{"formula": "Ti2MnIn", "sg": "P4/mmm", "case": "(110) surface, 4.3 Å film", "xc": "MACE-MPA-0 (machine-learned potential)", "γ_surf [J m⁻²]": 1.5}
{"formula": "ordered In0.75Ga0.25Se", "sg": "No. 8", "case": "Zn incorporated on the In sublattice (site 3 of 3), 1/12 substitution", "xc": "rVV10", "remark": "doubtful: it relaxed to a cell whose proportions differ from the given one's by over 8%", "ΔE_sub [eV]": 0.3}
{"formula": "HfIn2", "case": "(001)-oriented film, t ≈ 13 Å, outermost In atoms replaced with Al", "xc": "r2SCAN", "vacuum work function [eV]": 4.0}
{"formula": "SrCaInN", "sg": "No. 63", "case": "(110) surface plane, 10.6-Å-thick slab", "xc": "r2SCAN", "vacuum work function [eV]": 2.6}
{"formula": "Ca2Pd3AgSb4", "sg": "C222", "case": "Co substituting for Pd (5-fold site), 1 in 9", "xc": "PBEsol", "ΔE_sub [eV]": 0.7}
{"formula": "BN (boron nitride)", "sg": "No. 187", "case": "neutral vacancy on the N sublattice (site 1 of 2), simulation box of 48 atoms", "xc": "r2SCAN+rVV10", "avg. 1NN radial relaxation around the defect (+ outward, − inward) [Å]": -0.104, "largest host-atom relaxation distance [Å]": 0.104}
{"formula": "Zr3Ir2AuAl3", "sg": "No. 189", "case": "(10-10) surface plane, 18.9-Å-thick slab", "xc": "r2SCAN+SOC", "calculated electronic band gap [eV]": 0.0}
{"formula": "Sc2CoNiGa10", "sg": "No. 123", "case": "neutral Ga-on-Sc antisite, simulation box of 28 atoms", "xc": "r2SCAN", "density of electronic states g(E) within roughly 0.4 eV on either side of the Fermi level [states/eV per atom]": 0.320}